{"formula": "4H-tin(IV) sulfide", "sg": "#186", "case": "freestanding sheet, 1 layer", "xc": "PBE+D3(BJ)", "cleaving energy [J/m²]": 0.3}
{"formula": "cubic tin monophosphide(001) surface", "case": "16.8 Å film", "xc": "PBE", "remark": "doubtful", "surface energy [J/m²]": 0.4}
{"formula": "hafnium digermanide", "case": "thin (001)-oriented layer, about 9 Å thick, with Zr for the outermost Hf", "xc": "PBE", "vacuum work function [eV]": 4.0}
{"formula": "K2NiF4-type Ba2ZrO4", "xc": "HSE06@PBE", "calculated E_gap [eV]": 5.0}